First-principles data

With RPBE//r2SCAN+rVV10, we obtain for a neutral Bi atom on P's site in clean InP(001)-2×4 with mixed dimers (2.77 nm² cell) (remark: r2SCAN+rVV10 missed its lab check) a segregation energy from the seventh atomic layer to the top atomic layer (negative if favourable) of -1.33 eV, a segregation energy from the seventh atomic layer to the third atomic layer (negative if favourable) of -0.57 eV and a segregation energy from the seventh atomic layer to the fifth atomic layer (negative if favourable) of -0.14 eV. With PBE0-D3(BJ)//ωB97X-D3(BJ), we obtain for the LaClI⁺ + Cl + 2e⁻ channel in electron ionization of gaseous LaCl₂I (remark: not checked against measurements) a thermochemical threshold energy at 0 K of 11.17 eV. With LAK on r2SCAN geometries, we obtain for an O atom (bonded to 3 In and 1 Ga; 2.87 Å from the defect) at interstitial H (charge +1; as a hydroxyl; nearest metals In at 2.6 Å, In at 2.6 Å, In at 2.9 Å, Ga at 3.1 Å and In at 3.1 Å) in InGaZnO₄ (amorphous, low density, 5.24 g/cm³) (remark: such values missed their lab check; a learned potential made the glass) a quadrupole coupling C_Q of ¹⁷O of 2.07 MHz. Calculations on trimethylaluminium adsorbed on amorphous HfO₂ with 6.7×10¹⁴ OH/cm² (1.19 nm² supercell) with transition-state theory on r2SCAN+rVV10 (remark: not checked against measurements; one patch of a glass that a learned potential made) yield a Arrhenius activation energy of molecular desorption (250 °C) of 1.60 eV, a log10 of the prefactor of molecular desorption in s⁻¹ (250 °C) of 19.2, a log10 of the rate constant of molecular desorption in s⁻¹ (150 °C) of 0.1, a log10 of the rate constant of molecular desorption in s⁻¹ (250 °C) of 3.7, a log10 of the rate constant of molecular desorption in s⁻¹ (350 °C) of 6.2 and a log10 of the rate constant of molecular desorption in s⁻¹ (450 °C) of 8.0. Calculations on the P-vacancy pair (P(Ge)–V(Si)) in zinc blende SiGe (an ordered alloy, charge -1, spin 1, about C3v symmetry, nucleus: Si with 4 Ge at 2.40 to 2.43 Å, 2.43 Å from the atom with the most spin, mean of 6 alike) with DD-PBE0 on HSE06 geometries (remark: the ground state is unsure) yield a net spin on the atom (in its Voronoi cell) of 0.061 electrons. With HSE06 on r2SCAN+rVV10 geometries, we obtain for cubic rocksalt (B1) AlN with zinc and zirconium substituting 8.33% and 8.33% of the cations, respectively (no applied stress, one SQS realization with cell contents Al₄₀Zn₄Zr₄N₄₈) (remark: not checked against measurements) a highest filled level relative to the wurtzite phase's (aligned at the anions) of 0.31 eV and a lowest empty level relative to the wurtzite phase's (aligned at the anions) of -0.17 eV. Calculations on an Er dopant on a Ga site (Er(Ga)) in gallium(III) nitride (neutral, defect concentration 1 × 10²⁰ cm⁻³) with HSE06 (partly with r2SCAN force constants) + T-matrix and Boltzmann transport (remark: the same calculation in r2SCAN missed its lab check; from a small supercell, whose images affect the defect strongly) yield a mean phonon-defect scattering rate from the mass change alone (1 THz) of 0.095 ns⁻¹, a mean phonon-defect scattering rate from the mass change alone (1.5 THz) of 0.57 ns⁻¹, a mean phonon-defect scattering rate from the mass change alone (2 THz) of 2.4 ns⁻¹, a mean phonon-defect scattering rate from the mass change alone (3 THz) of 37 ns⁻¹, a mean phonon-defect scattering rate from the mass change alone (4 THz) of 96 ns⁻¹ and a mean phonon-defect scattering rate from the mass change alone (6 THz) of 32 ns⁻¹. With CCSD(T)//ωB97X-D3(BJ), we obtain for the gas-phase dissociative electron attachment e⁻ + SnEt → Sn⁻ + C2H5 (remark: not checked against measurements) a thermochemical threshold energy at 0 K of 0.80 eV. Calculations on HF-mediated hydrolytic B-O cleavage of B(OH)₂-OSi(OH)₃ (a cluster representing borosilicate glass) in water (with 3 extra explicit water molecules and 1 M etchant, via an associative route) with PBE0-D3(BJ)/SMD//B3LYP-D4 (remark: this method missed its lab check; the change with temperature is unreliable) yield a log10 of the Eyring rate per bond in s⁻¹ (80 °C, 1 mol/L of etchant) of 3.3. Calculations on gaseous TaF5⁺ (doublet, cation of: tantalum pentafluoride) with ωB97X-D3(BJ) yield a zero-point energy of 0.277 eV, a lowest harmonic wavenumber of 67 cm-1 and a highest harmonic wavenumber of 805 cm-1. With HSE06, we obtain for tetragonal HfO₂ in P42/nmc with non-compensating O vacancies at 4.69% of the O sites (supercell of Hf₃₂O₆₁, σij = 0 for all components) (remark: the same calculation in r2SCAN+rVV10 missed its lab check; the cell is held, and may deform if free) a mean static permittivity (at fixed strain) of 75.1, a lowest principal static permittivity (at fixed strain) of 17.9, a middle principal static permittivity (at fixed strain) of 98.1 and a highest principal static permittivity (at fixed strain) of 109.4. With r2SCAN+rVV10, we obtain for polar o-Hf₀.₅Zr₀.₅O₂ (Pca2_1) with a cation sublattice that is 12.5% W and 6.25% vacant, the vacancies compensating the W (stress-free, one Zr₁₄Hf₁₂W₄O₆₄ SQS, monodomain, 1 = long axis, 3 = polarization direction with fluorite as the nonpolar reference) (remark: the polar phase is strongly distorted) a clamped-ion elastic constant C33 of 426 GPa. With r2SCAN + a Boltzmann size-effect model, we obtain for D019 YAl₃ (monocrystalline with (112̄0) top facet, current flow in the plane of that facet and normal to [0001], zero surface specularity) (remark: not checked against measurements; its bulk resistivity comes from a calculation that missed its lab check) a square-wire resistivity at 295 K (5 nm wide) of 83.1 μΩ cm, a square-wire resistivity at 295 K (10 nm wide) of 52.0 μΩ cm and a square-wire resistivity at 295 K (20 nm wide) of 36.6 μΩ cm. With r2SCAN, we obtain for substitutional Sc (Sc(C)) in carbon [Fd3̄m] (charge state +1) (remark: rough, as its electronic state depends on the k-points) a distance from Sc to C (the 2 nearest C) of 1.84 Å, a stretching force constant between Sc and C (the 2 nearest C) of 25.0 eV/Å², a distance from Sc to C (the 3rd to 4th nearest C) of 1.99 Å and a stretching force constant between Sc and C (the 3rd to 4th nearest C) of 19.6 eV/Å². Calculations on SiH₃N(CH₃)₂ adsorbed on the Mo(321) surface with optB88-vdW//rev-vdW-DF2 (remark: the same calculation in rev-vdW-DF2 missed its lab check; some starts fell apart, so it may be short-lived) yield an adsorption energy (negative if bound) of -2.79 eV and a formation energy (against CH4(g), NH3(g), SiH4(g) and H2(g)) of -1.21 eV. Calculations on the dissociative attachment process e + BeCl₂ → Cl⁻ + BeCl in the gas phase with CCSD(T)//ωB97X-D3(BJ) (remark: not checked against measurements) yield a thermochemical threshold energy at 0 K of 2.05 eV. With PBE0-D3(BJ)//ωB97X-D3(BJ), we obtain for the gas-phase ion-pair formation e⁻ + PdOCl → PdO⁺ + Cl⁻ + e⁻ (remark: not checked against measurements) a thermochemical threshold energy at 0 K of 8.45 eV. Calculations on the F-vacancy pair (F(O)–V(In)) in bixbyite indium sesquioxide (charge -1, spin 1/2, on the In site with 6 O at a mean 2.19 Å, about C1 symmetry, nucleus: O with 3 In at 2.10 to 2.11 Å, 2.99 Å from the atom with the most spin) with HSE06 (remark: this charge is never the stable one) yield an isotropic ¹⁷O hyperfine coupling a of -5.32 MHz, an axial ¹⁷O hyperfine coupling b (A∥ = a + 2b) of -4.79 MHz, a quadrupole coupling eQVzz/h of ¹⁷O of 3.83 MHz, a field-gradient asymmetry η of 0.12, a net spin on the atom (in its Voronoi cell) of 0.025 electrons and a net s spin on the atom (in its PAW sphere) of 0.001 electrons. With r2SCAN+rVV10, we obtain for a C atom (in C8H19MoN2; bonded to N and 3 C; one of 2 alike) of the adsorbed product of the step O-Mo(NtBu)2(NMe2)* → O-MoH(NtBu)2* + MeN=CH2 (earlier: Mo(NtBu)2(NMe2)2 binds at O-H and loses NMe2 as HNMe2) on silanol-terminated SiO₂ (α-cristobalite, (101) face) with 4.9 single ≡Si–OH sites per nm² (surface coverage 0.61 nm⁻²) (remark: the product may have lower forms) a bond length C-N of 1.45 Å, a bond length C-C of 1.53 Å and a height above the adsorbate-free surface's top heavy atom of 2.3 Å. With scalar-relativistic r2SCAN, we obtain for a two-atom system of uncharged Ne and Xe in free space (lowest-energy electronic state found) a highest occupied orbital energy (0.2 Å apart) of -2.79 eV, a highest occupied orbital energy (0.25 Å apart) of -3.31 eV, a highest occupied orbital energy (0.3 Å apart) of -4.21 eV, a highest occupied orbital energy (0.35 Å apart) of -1.40 eV, a highest occupied orbital energy (0.4 Å apart) of -1.76 eV and a highest occupied orbital energy (0.45 Å apart) of -1.97 eV. Calculations on Al(CH₃CH(CH₂)CH₃)2* → Al(CH₃CH(CH₂)CH₃)* + CH₃CH(CH₂)CH₃* on the Al/Sc-terminated Al₃Sc(111) surface with rev-vdW-DF2 (remark: this method puts whole depositions too far uphill) yield a reaction energy (each species adsorbed separately) of 0.10 eV. Calculations on oxygen vacancy near the a-HfO₂/a-In₂O₃ interface (1.0 Å into the amorphous HfO2 from interface 1, total charge +1, reaction: H in the O vacancy → the vacancy + H on a nearby anion) with HISS + transition-state theory with a kT/h prefactor (remark: one path at one site in one model; not checked against measurements) yield a log10 of the zero-point-corrected forward rate per second (at 125 °C) of -9.2, a log10 of the zero-point-corrected forward rate per second (at 400 °C) of 0.0, a log10 of the zero-point-corrected reverse rate per second (at 125 °C) of -8.6 and a log10 of the zero-point-corrected reverse rate per second (at 400 °C) of 0.4. Calculations on an O atom (of a hydroxyl; neighbours Ga at 1.90 Å (which has 4 O), Ga at 1.96 Å (4 O); H at 0.991 Å; 0.99 Å from the defect) at interstitial H (charge -1; as a hydroxyl; nearest metals Ga at 2.4 Å, Ga at 2.5 Å, Ga at 2.5 Å, Ga at 2.7 Å and In at 3.3 Å) in amorphous oxide with a metal composition of In:Ga:Zn = 1:3:2 with HSE06 on r2SCAN geometries (remark: such values missed their lab check; a learned potential made the glass; it may ionize in a larger cell; metals trap two of the electrons, and in HSE06 such forms are almost never as stable as charge +1) yield a quadrupole coupling C_Q of ¹⁷O of 6.67 MHz and a field-gradient asymmetry η of 0.40. With RPBE on rescaled r2SCAN geometries, we obtain for a freestanding NW (wire axis ∥ [100], D = 0.45 nm) of platinum monosilicide [Pnma] (6-atom Pt₃Si₃ repeat unit, axial transport at 300 K) (remark: not checked against measurements; partly reconstructed from the ideal cut) a ballistic conductance (Fermi level shifted by -0.2 eV) of 0.600 G₀, a ballistic conductance (Fermi level shifted by -0.1 eV) of 0.0303 G₀, a ballistic conductance (Fermi level shifted by +0.1 eV) of 0.0224 G₀ and a ballistic conductance (Fermi level shifted by +0.2 eV) of 0.524 G₀. With a collision-limit estimate on r2SCAN-D4//PBE0-D3(BJ), we obtain for the gas-phase reaction GeI2 → GeI + I (remark: not checked against measurements; spin-orbit coupling is treated only roughly) a log10 of an upper bound on the high-pressure rate constant in s⁻¹ (200 °C) of -13.0, a log10 of an upper bound on the high-pressure rate constant in s⁻¹ (300 °C) of -8.0 and a log10 of an upper bound on the high-pressure rate constant in s⁻¹ (400 °C) of -4.5. Calculations on the gas-phase dissociation SiI(NMe2) → SiI + NMe2 with PBE0-D3(BJ)//ωB97X-D3(BJ) (remark: not checked against measurements) yield a bond dissociation energy at 0 K of 3.77 eV. With PBE0-D3(BJ)//ωB97X-D3(BJ), we obtain for an intermediate of the gas-phase ligand exchange Cu(Me-amd) + SiH3N(CH3)2 → Cu(N(CH3)2) + SiH3N(C(CH3)(NCH3))(CH3) (singlet, with both the old and the new bonds; Me-amd: N,N'-dimethylacetamidinate) (remark: not checked against measurements) an enthalpy at 298 K relative to the separated reactants of -116.4 kJ/mol. Calculations on interstitial O in the subsurface of Al-terminated Al₃Ti(110) (O areal density 1.4 nm⁻², energetically preferred site between 2.15 and 5 Å deep) with rev-vdW-DF2 yield a vibrational frequency of O in the fixed host (lowest of three modes) of 219 cm⁻¹, a vibrational frequency of O in the fixed host (middle of three modes) of 276 cm⁻¹ and a vibrational frequency of O in the fixed host (highest of three modes) of 486 cm⁻¹. With rev-vdW-DF2, we obtain for Ni_3 on α-Al₂O₃(0001) with 15.3 μ-OH per nm² (hydroxylated surface) (lowest-energy structure found, unreacted with the surface) (remark: the same calculation in r2SCAN+rVV10 missed its lab check; the program warned about an electronic state) a binding energy per atom against free atoms (positive if bound) of 2.40 eV. Calculations on an isolated pair of neutral Ca and Lu atoms (lowest electronic state found, classical scattering by the repulsive part of the potential, by centre-of-mass energy) with scalar-relativistic r2SCAN (remark: not checked against measurements) yield a momentum-transfer cross section (at 100 eV) of 4.23 Å², a momentum-transfer cross section (at 300 eV) of 2.59 Å², a momentum-transfer cross section (at 1000 eV) of 1.41 Å² and a momentum-transfer cross section (at 3000 eV) of 0.739 Å². Calculations on an extra In atom in amorphous sp²-bonded BN (charge +1, mean over cells) with r2SCAN+rVV10 on r2SCAN geometries (remark: not checked against measurements; the glass is a bond-switching model) yield a barrier to migrate 10 Å from its lowest site of 3.83 eV. Calculations on the reaction CH3* + H* → CH4(g) (recombinative desorption) at two neighbouring atoms of a step's edge (Si-CH3 and Si-H) on stepped silicon (001)-(2×1) surface, nonrebonded SB edge structure, all other surface sites capped by H (4.73 nm² surface cell) with HSE06-D3(BJ)//r2SCAN+rVV10 (remark: r2SCAN+rVV10 missed its lab check on barriers; a spin crossing wasn't calculated; a state with two lone dangling bonds may have a lower, spin-polarized form; its electronic state is in doubt) yield a reverse barrier (from the adsorbed products) of 1.18 eV.